Computed values

hydroxylated (0001) slab of wurtzite ZnO (bridging OH: 5.6 nm⁻²), C atom (bonded to O and Mo, and to O of the surface) of intact adsorbed Mo(CO)6, coverage 0.92 per nm² by HSE06 ΔSCF on r2SCAN+rVV10 geometries (remark: its lab check passed, but had no case like this; the slab has an unscreened polarization field; the slab's own field lowers the top's lines by roughly 0.2 eV against the substrate's; a bond of the surface opens; less sure, as electrons probably drifted into a level that the hole pulls down) -> C 1s BE (vs. E_vac of the adsorbate-free surface, one-point calibration to experiment) 289.93 eV
fluorinated monoclinic HfO2(-111) with a surface F density of 18.3 × 10¹⁴ cm⁻², C atom (bonded to 2 H and 2 C; one of 2 alike) of intact adsorbed BuSH, coverage 0.76 per nm² by PBEsol ΔSCF on r2SCAN+rVV10 geometries (remark: its lab check passed, but had no case like this; the surface is metastable, as it has a lower form; a bond of the surface opens) -> C 1s BE (vs. E_vac of the adsorbate-free surface, one-point calibration to experiment) 290.67 eV
TMS-silylated amorphous SiO2 with 2.1 O-SiMe3 and 2.1 OH per nm², C atom (in C11H20O2; bonded to 3 H and C; one of 6 alike) of reacted 2,2,6,6-tetramethyl-3,5-heptanedione (enol) (turned into C12H23O2 (with CH3 from the slab, on Si)), coverage 0.69 per nm² by HSE06 ΔSCF on r2SCAN+rVV10 geometries (remark: its lab check passed, but had no case like this; one small patch, and a learned potential made the glass; the surface is metastable, as it has a lower form; other products may be lower) -> C 1s BE (vs. E_vac of the adsorbate-free surface, one-point calibration to experiment) 289.41 eV
bare Ge(100), with buckled dimers (p(2×2)), C atom (in C9H17N2Zr; bonded to 3 H and N; one of 4 alike) of the adsorbed product of the step ZrCp(NMe2)3 → Zr(C5H5)(NMe2)2* + NMe2*, coverage 0.78 per nm² by r2SCAN ΔSCF on r2SCAN+rVV10 geometries (remark: its lab check passed, but had no case like this; the product may have lower forms) -> C 1s BE (vs. E_vac of the adsorbate-free surface, one-point calibration to experiment) 290.62 eV
adsorbate-free Cu (111) facet, C atom (in CH3Cd; bonded to 3 H and Cd) of reacted CdMe2 (split into CH3Cd (on Cu) and CH3 (on Cu)), coverage 1.14 per nm² by RPBE ΔSCF on r2SCAN+rVV10 geometries (remark: its lab check passed, but had no case like this; other products may be lower; the hole is probably overscreened in this small cell; a charge-transfer final state, so the main line may lie higher) -> BE(C 1s) relative to the Fermi edge with single-line experimental calibration 283.22 eV
(001)-oriented anatase TiO2 after surface hydroxylation (4.7 × 10¹⁴ terminal OH groups/cm²), C atom (bonded to 3 H and Si; one of 2 alike) of intact adsorbed SiMe2(NMe2)2, coverage 0.78 per nm² by HSE06 ΔSCF on r2SCAN+rVV10 geometries (remark: its lab check passed, but had no case like this; the real surface's full reconstruction is left out; at best metastable, as a reacted form is lower) -> C 1s BE (vs. E_vac of the adsorbate-free surface, one-point calibration to experiment) 289.25 eV
Si0.5Ge0.5(100)-p(2×2) (clean, asymmetric-dimer model), C atom (bonded to 3 C and Ru) of intact adsorbed Ru(EtCp)2, coverage 0.82 per nm² by HSE06 ΔSCF on r2SCAN+rVV10 geometries (remark: its lab check passed, but had no case like this; one random arrangement of the alloy; partly dissociated, with a bond stretched by over 18%; less sure, as electrons probably drifted into a level that the hole pulls down) -> C 1s BE (vs. E_vac of the adsorbate-free surface, one-point calibration to experiment) 290.14 eV
bare a-Al2O3 surface, C atom (bonded to 3 H and N; one of 2 alike) of intact adsorbed HNMe2, coverage 0.90 per nm² by PBEsol ΔSCF on r2SCAN+rVV10 geometries (remark: one small patch, and a learned potential made the glass) -> C 1s BE (vs. E_vac of the adsorbate-free surface, one-point calibration to experiment) 292.20 eV